Within PET-MAD-S 1.6 (machine-learned potential), rhombohedral AlB4N5 (R3m) is found to have a lowest optical phonon at the zone centre (negative if imaginary) of 175.4 cm⁻¹.
pyrochlore Zr2Gd2O7 was studied in PBE+U, where its magnetic moment equals 1.27 μB/atom.
Au3Sn (P-6m2) was studied in PET-OMAD-S (machine-learned potential) (remark: doubtful: it relaxed to a cell whose proportions differ from the given one's by over 8%), where its volume equals 18.9 Å³/atom.
Within DFT (PBEsol), orthorhombic ThTe2 (Pnma) is found to have a calculated band gap of 0.00 eV.